Simulation summary

near-surface outward diffusion of atomic H in the Si-terminated Mo3Si(110) slab, surface coverage of 10.3 H atoms per nm², 7 per supercell, most weakly adsorbed atom going from its most favorable site no deeper than 2.15 Å to its most favorable surface site, the rest left on the surface by rev-vdW-DF2 (remark: not checked against measurements; a lower route may have been missed) => overall barrier height excluding zero-point energy 0.39 eV, ZPE-corrected barrier minus uncorrected barrier -0.06 eV, prefactor of the rate constant at 300 °C 1.2e+13 s⁻¹
monoclinic Ga2O3, F(O)–Fe(Ga) complex, lowest-energy structure taken separately for each charge by r2SCAN (remark: the pair may not be bound; the supercell may bias an open shell's anisotropy; not checked against measurements) => strain derivative of the defect formation energy, dE_f/dε, for biaxial tension in the (001) plane, q = +2, EF at the VBM 14 meV/%, strain derivative of the defect formation energy under uniaxial tension along [100], charge state +2, Fermi level at the VBM 50 meV/%
amorphous In2O3, In atom (bonded to 5 O; 3.64 Å from the defect) at interstitial H (charge -1; as a hydroxyl; nearest metals In at 2.5 Å, In at 2.6 Å, In at 2.7 Å, In at 2.8 Å and In at 2.9 Å) by r2SCAN (remark: such values missed their lab check, which had only other elements; a learned potential made the glass; it may ionize in a larger cell; metals trap two of the electrons, and in HSE06 such forms are almost never as stable as charge +1; includes a lasting rearrangement of the glass; the sign means little, as η is near 1) => ¹¹⁵In NMR quadrupolar coupling parameter C_Q -190 MHz, quadrupolar asymmetry parameter ηQ 0.92
4H-SiC, Sc(Si)–C(i) complex, at the k site of Si, total magnetic moment 0 μ_B for q = -1 and 1 μ_B for q = -2 by r²SCAN + one-dimensional multiphonon theory with HSE06 coupling (remark: such values missed their lab check badly, and real capture can be far faster) => direct multiphonon electron capture cross-section at room temperature, charge state -1 2.2e-16 cm²
zircon-type HfSiO4, F(O)–Ti(Hf) complex, charge -1, spin 1, about Cs symmetry, nucleus: O with 1 Si at 1.61 Å, 1 Hf at 2.13 Å and 1 Ti at 2.26 Å, 2.26 Å from the atom with the most spin by HSE06 => ¹⁷O Fermi contact term 3.77 MHz, electron–nuclear dipolar coupling constant T for ¹⁷O (A∥ = A_iso + 2T) 0.16 MHz, nuclear quadrupole coupling constant of ¹⁷O -3.02 MHz, electric field gradient asymmetry parameter 0.84, Voronoi spin population of the atom 0.028 electrons, atomic s spin population ρs (PAW sphere) -0.001 electrons
diamond cubic Si (space group Fd-3m), In on Si's site next to interstitial Cr, in its lowest form at each charge by DD-r²SCAN => ΔV_rel (q = +1, EF = EV) 18.1 Å³, Ω_rel for q = +1 with EF at the conduction-band minimum 15.4 Å³, (dE_f/dε_∥)_min over orientations, (001) biaxial strain, tension positive, q = +1, EF = E_VBM -163 meV/%, maximum dE_f/dε over defect orientations for biaxial tensile strain in the (001) plane, q = +1, EF at the VBM -100 meV/%, lowest slope of formation energy vs. tensile strain among defect orientations, uniaxial stress along [110], charge +1, Fermi level at the valence band maximum -94 meV/%, maximum strain derivative of the defect formation energy over orientations, uniaxial tension along [110], charge state +1, Fermi level at the VBM -17 meV/%
Ge(111) with a single hydrogen atom chemisorbed on each first-layer germanium atom, etch step (*Ge)SiH2(OH) + H2O(g) → *GeH + SiH2(OH)2(g) (H2O breaking the last Si-Ge back bond), lateral cell size: 1.25 nm² by r²SCAN+rVV10 (remark: so low a frequency is only rough) => TS imaginary frequency (lower bound) 172 cm^-1
rutile SnO2 (space group P42/mnm), Sc on Sn's site, charge +1, spin 1, about C2v symmetry, nucleus: Sn with 6 O at 2.06 to 2.08 Å, 3.61 Å from the atom with the most spin, mean of 4 alike by PBEsol on HSE06 geometries (remark: not a gapped ground state in this method) => Voronoi spin population of the atom -0.001 electrons
monoclinic HfO2 (space group P21/c), La on Hf's site next to Zr on Hf's site, charge 0, spin 1/2, about C1 symmetry, nucleus: Hf with 7 O at 2.02 to 2.29 Å, 3.89 Å from the atom with the most spin by DD-PBE0 on HSE06 geometries => Voronoi spin population of the atom 0.005 electrons
GaN, Al(Ga)–Li(Ga) complex, charge -1, spin 1/2, about C1 symmetry, nucleus: N with 3 Ga at 1.94 Å, with the most spin by DD-PBE0 on HSE06 geometries => ¹⁴N isotropic hyperfine coupling constant 27.0 MHz, ¹⁴N dipolar HFCC A_dip (A∥ = A_iso + 2A_dip) 35.2 MHz, ¹⁴N NQCC 4.02 MHz, Voronoi spin population of the atom 0.754 electrons
gas-phase abstraction Ir(EtCp)(CO)2 + NH2 → Ir(cyclo[C(CHCH3)CHCHCHCH])(CO)2 + NH3 by ωB97M-V//ωB97X-D3(BJ) => ratio of the Eckart tunneling-corrected to the uncorrected rate constant for the highest TS at 100 °C 6.4, ratio of the Eckart tunneling-corrected to the uncorrected rate constant for the highest TS at 200 °C 3.2, ratio of the Eckart tunneling-corrected to the uncorrected rate constant for the highest TS at 300 °C 2.2, ratio of the Eckart tunneling-corrected to the uncorrected rate constant for the highest TS at 400 °C 1.8
extra Sn atom in organosilicate glass (SiCOH) with one methyl group to each Si, charge state 0, averaged over cells by r2SCAN (remark: the glass is a bond-switching model) => Bader charge on the tin (Sn) atom before migration 0.95 e, N↑ − N↓ in the initial state of migration 0.0 Bohr magnetons, NN distance of Sn (initial state, IS, of the migration path) 1.79 Å, initial-state strain energy of the glass matrix for migration 4.99 eV
TiN(111)/o-Hf0.5Zr0.5O2/TiN(111) heterostructure with extra O at an areal density of 5.6 nm⁻², N atom (bonded to 3 Ti at 1.93 to 2.00 Å and 1 Hf at 2.08 Å; 2.3 Å from the defect's centre; 0.7 Å outside the electrode's outer plane that the polarization points towards) at interstitial F (1.6 Å into the electrode from the electrode's outer plane that the polarization points towards) in a stack by LAK ΔSCF on r²SCAN geometries (remark: atoms' shifts narrowly missed their lab check; one small model of the interface; the oxide has a head-to-head domain wall; includes a wider rearrangement of the stack; atoms move off their sites; the defect has rebonded away from its first site) => defect-induced shift in the N 1s binding energy of the same atom -1.67 eV
amorphous oxide of In and Zn in the atomic ratio 1:5, O atom (bonded to 1 In and 3 Zn; 2.96 Å from the defect) at an O vacancy holding one H (charge -1; as H on metal; the missing O was bonded to 1 In and 3 Zn; nearest metals Zn at 1.9 Å, Zn at 2.0 Å, Zn at 2.1 Å, In at 2.6 Å and Zn at 3.1 Å) by r2SCAN (remark: such values missed their lab check; a learned potential made the glass; metals trap two of the electrons, and in HSE06 such forms are almost never as stable as charge +1) => ¹⁷O quadrupolar coupling constant C_Q 2.63 MHz, quadrupolar asymmetry parameter ηQ 0.27
zinc-blende GaP (space group F-43m), Os on Ga's site, net spin 1 μB at charge 0 and 2 μB at charge -1 by DD-r²SCAN (remark: the spin is unsure; such barriers missed their lab check, and real ones can be far lower) => Marcus electron-capture barrier, q = 0 0.59 eV
α-quartz SiO2(10-10) with 7.6 vicinal silanols per nm², those unreacted O-H bonds that were held in place (9 per cell) around the step O-H* + SiMe3(NMe2) → O-SiMe3* + HNMe2, slab model with a cell area of 1.3 nm² by finite-field PBEsol (remark: not checked against measurements; the product may have lower forms; each bond is taken as a local mode) => total infrared stretching intensity after the reaction step, polarised perpendicular to the surface 57 km/mol
pristine Ir(111) slab, band of the C-H stretch of CH3 bonded to N (the lower in wavenumber of 2 such; 3 modes per cell) at the reacting site after the step Hf(NMe2)4 → Hf(NMe2)3* + NMe2*, slab model with a cell area of 1.0 nm² by r²SCAN+rVV10 (remark: the product may have lower forms) => ⟨d⟩ of the stretching bonds 1.103 Å, bond-projected interatomic force constant in Cartesian coordinates 26.6 eV/Å²
an extra Br atom in amorphous Ti35Si22N43, mean over cells by r2SCAN (remark: not checked against measurements; a site's energy may be too low, if the glass itself settled; a most stable site has a host atom moved to another place, and a lower one may have been missed; the glass itself settled at a site, which makes this unsure; a learned potential made the glass) => zero-point correction to the solution energy at the most stable site from Br2 gas 0.02 eV
unsupported (110) slab of rutile GeO2 (space group P42/mnm) containing 6 cation layers, p(2×1), clean surfaces, 1 Si on Ge sites per 36 Å², dopants one cation layer below the surface by r²SCAN+rVV10 (remark: not checked against measurements) => avg. effective CN of Si 5.9, mean Si bond distance 1.806 Å, mean net atomic charge of Si from Bader analysis 3.26 e, bond-vector change averaged over bonds far from the dopants 0.00 Å
amorphous oxide of In and Ga in the atomic ratio 1:1, O atom (bonded to 2 In and 2 Ga at 1.82 to 2.20 Å), defect-free quenched configuration #8 by LAK on r²SCAN geometries (remark: such values missed their lab check; a learned potential made the glass) => ¹⁷O quadrupolar coupling constant C_Q -2.01 MHz
gas-phase dissociative electron attachment e⁻ + Pt(CO)2(CNMe) → Pt(CO)2⁻ + CNMe, CNMe: methyl isocyanide by CCSD(T)//ωB97X-D3(BJ) (remark: not checked against measurements) => reaction threshold energy from thermochemistry at 0 K 0.21 eV
shorted Hf0.5Zr0.5O2-based FeCAP (Pca21 phase, (001) orientation) with Ir(001) electrodes, 8-cation-plane slab with ordered cations, fcc Ir epitaxially strained to the slab, atomically abrupt contacts, no domain walls, zero of polarization at cubic fluorite by PBEsol with a finer k-mesh on r²SCAN+rVV10 geometries (remark: the same calculation in HSE06 missed its lab check; the electrode is strained by up to 7.4%; an electrode reconstructed) => p-type Schottky barrier with polarisation pointing towards the interface 1.41 eV
reaction Ru(CH2CHCHCH2)(PhEt)* → Ru(CH2CHCCH2)(PhEt)* + H* on Ru(10-15) precovered with 5.9 NH per nm², 1.69 nm² cell, PhEt: ethylbenzene by harmonic transition-state theory on RPBE//rev-vdW-DF2 (remark: the layer rearranges into a higher form than its reference, and a lower one may exist; the search may have missed a lower arrangement of the layer; may be too fast, as any rise to the separated fragments isn't counted; the reactant is unbound in this method, so this means little) => base-10 logarithm of the forward reaction rate constant in s⁻¹ at 200 °C -3.3, base-10 logarithm of the forward reaction rate constant in s⁻¹ at 300 °C -0.4, base-10 logarithm of the forward reaction rate constant in s⁻¹ at 400 °C 1.7
V_GaH_3 near the interface of amorphous SiO2 on amorphous InGaZnO4, depth in a-InGaZnO4 = 2.6 Å, relative to interface 1 by HISS (remark: one site in one model; a metastable level in HSE06; the glass itself may hold the carrier; includes a wider rearrangement of the stack; the same calculation in HSE06 missed its lab check) => (+2/+1) charge transition level above the VBM of amorphous InGaZnO4 2.81 eV
surface reaction ZrCl4* + AlCl3* → AlCl4* + ZrCl3* on an Al-terminated (110) slab of D0_23 ZrAl3 by rev-vdW-DF2 (remark: this method puts whole depositions too far uphill) => ΔrE for separately adsorbed species 0.89 eV
P21/c Hf0.5Zr0.5O2 co-doped with 12.5% La and 6.25% Ti on the cation sublattice, charge-compensated by vacancies on 3.12% of O sites, fully relaxed Hf13Zr13La4Ti2O62 supercell, one special quasi-random structure by r²SCAN+rVV10 => density (ρ) 7.511 g/cc, effective phonon frequency of the polar modes 308 cm^-1
gaseous B(OEt)3, name: triethoxyborane (TEB) by binary-encounter-Bethe (BEB) theory on G0W0 levels//ωB97X-D3(BJ) (remark: not checked against measurements) => position of the maximum in the electron ionisation cross-section 80 eV
interfacial O-vacancy–NH complex at the amorphous SiO2/β-Ga2O3(-201) interface, 1.0 Å into β-Ga2O3 from interface 1 by HISS (remark: one site in one model; the passivant doesn't stay bonded at the defect; not checked against measurements) => passivation reaction energy (negative if exothermic) exchanging atoms with N2 molecules and H2 molecules (Fermi level at mid-gap of β-Ga2O3) -0.72 eV, passivation reaction energy (negative if exothermic) from NH3, releasing H2 (Fermi level at mid-gap of β-Ga2O3) 0.51 eV
amorphous 1:3:2 indium-gallium-zinc oxide, O atom (of those within 4 Å) whose 1s level changes most at an O vacancy holding one H (charge -1; with two electrons trapped on metals) by LAK on r²SCAN geometries (remark: such values missed their lab check; a learned potential made the glass; some sites may ionize in a larger cell; some sites aren't minima in HSE06; some sites include a lasting rearrangement of the glass; most sites are probably less stable than at charge +1) => average absolute ¹⁷O quadrupole coupling constant C_Q for 26 sites 3.94 MHz, 26-site minimum of the magnitude of C_Q = eQV_zz/h for O-17 1.95 MHz, ¹⁷O C_Q magnitude (max of 26 sites) 5.94 MHz, 1σ spread in the magnitude of C_Q(¹⁷O) across 26 sites 1.06 MHz, ¹⁷O NMR quadrupolar coupling magnitude abs(C_Q), averaged over the 7 sites with 2 O–Ga and 1 O–Zn bonds each 4.58 MHz, ¹⁷O NMR quadrupolar coupling magnitude abs(C_Q), averaged over the 3 sites with 1 O–Ga and 2 O–Zn bonds each 4.74 MHz
amorphous In-Ga-Zn oxide (In:Ga:Zn = 2:3:1), O atom (bonded to 2 In and 2 Ga; 3.18 Å from the defect) at an O vacancy (charge 0; the missing O was bonded to 2 In and 2 Ga; nearest metals In at 1.9 Å, Ga at 1.9 Å, Ga at 2.4 Å, In at 2.4 Å and In at 3.6 Å) by r2SCAN (remark: such values missed their lab check; a learned potential made the glass; the sign means little, as η is near 1) => ¹⁷O quadrupolar coupling constant C_Q 2.57 MHz, quadrupolar asymmetry parameter ηQ 0.90
transition state for the gas-phase protolysis reaction BBr(OCH3)2 + CH3OH → B(OCH3)3 + HBr, singlet PES by ωB97X-D3(BJ) => bond-breaking B···Br distance 2.52 Å, Mayer bond order of the breaking B–Br bond 0.52, bond-breaking H···O distance 1.02 Å, Mayer bond order of the breaking H–O bond 0.75, d(B–O) of the forming bond 1.55 Å, forming-bond B-O Mayer BO 0.79
gaseous NbH2, name: niobium dihydride by binary-encounter-Bethe (BEB) theory on G0W0 levels//ωB97X-D3(BJ) (remark: not checked against measurements) => maximum total electron-impact ionization cross section 7.84 Å², position of the maximum in the electron ionisation cross-section 56 eV